Computed values

| Formula | Space group | Theory | Result |
|---|---|---|---|
| LiCaC$_{2}$N | C2/m | r2SCAN | formation energy from the elements -0.43 eV per atom |
| Lu2Sc2ReNi3 | Pn-3m | r2SCAN | cell volume per atom 17.0 Å3/atom |